formula & system & theory & remark & WF [eV] \\
\hline
NbS2Se2W & atomically thin sheet & PBE & doubtful & 5.36 \\